DFT results

compound	symmetry	theory	difference 1/ε∞ − 1/ε0 behind the cooling
CdLi2Se2	P3m1	DFT-r2SCAN	0.1188